## Mo_Zn-doped MgZnO₂ (Pmc2_1, 3.12% of Zn sites, 6.6×10^20 cm^-3), ordered alloy, periodic array of neutral dopants, at the undoped r2SCAN lattice, site symmetry 1, no spin-orbit coupling
TASK on r2SCAN geometries results
remark: not checked against measurements; another form is close in energy, and other methods may prefer it; its carriers are neither clearly free nor bound
calculated mean energy of the second-lowest majority-spin Mo d level in the gap (above the valence band edge): 2.63 eV
calculated bottom of the second-lowest majority-spin Mo d level in the gap (above the valence band edge): 2.62 eV
calculated top of the second-lowest majority-spin Mo d level in the gap (above the valence band edge): 2.63 eV
filling of the second-lowest majority-spin Mo d level in the gap: 100 %
share on Mo of the second-lowest majority-spin Mo d level in the gap: 79 %